First-principles data

According to TASK, Rb₂SICl₃Br₂ (Fmm2, orthorhombic) has a calculated Eg^dir of 2.194 eV.
According to HSEsol, Cu₂SiSe₃ (Imm2, orthorhombic) (under 2 GPa) (remark: doubtful) has a calculated Eg^dir of 0.697 eV.
According to MN15, Cu2ZnGeTe4 (I-42m) has a calculated Eg^dir of 1.879 eV.
According to hybrid DFT (HSE06), Tl4Au4Se2TeS (Imm2) has a calculated Eg^dir of 1.060 eV.
According to N12-SX, GaAlAsSb (R3m, rhombohedral) has a calculated Eg^dir of 0.223 eV.
According to DFT (PBEsol), Sr₃AsFBr₂ (P4/mmm, tetragonal) has a calculated Eg^dir of 1.390 eV.
According to hybrid DFT (HSE06), Ba₂MgSeO₆ (Fm-3m, cubic) has a calculated Eg^dir of 2.832 eV.
According to DFT (r2SCAN), Ga₃Al₂PAs₄ (R3m, rhombohedral) has a calculated Eg^dir of 1.532 eV.
At the AM05 level, Zr2Pt2GaSb (I-42d) shows a calculated Eg^dir of 1.088 eV.
At the mTASK level, LuCoH₆ (R-3m, rhombohedral) (biaxially strained by +0.75% in the (0001) plane) shows a calculated Eg^dir of 2.942 eV.
According to HISS, MgCdHg₂Te₄ (P-42m, tetragonal) has a calculated Eg^dir of 1.371 eV.
At the hybrid DFT (HSE06) level, CsLiZnSe₂ (I-4m2, tetragonal) shows a calculated Eg^dir of 2.994 eV.
At the hybrid DFT (HSE06) level, Na₂MgHgF₆ (R3, rhombohedral) (-0.5% strain applied along the [1-100] axis) shows a calculated Eg^dir of 5.090 eV.
At the hybrid DFT (HSE06) level, alpha-SnS (Pnma) (+2% uniaxial strain along [001]) shows a calculated Eg^dir of 1.768 eV. As measured, unstrained SnS (orthorhombic, Pnma) has a smallest direct gap of 1.3 eV.
According to HISS+SOC, PtP₂ (platinum diphosphide) (Pa-3, cubic) (with the lattice vectors of PtAs₂) has a calculated Eg^dir of 1.933 eV.
At the DFT (PBEsol) level, Ga₄Al₂P₃As₃ (P-4m2, tetragonal) (under uniaxial strain of +4.5% in the [100] direction, other dimensions fixed) shows a calculated Eg^dir of 0.854 eV.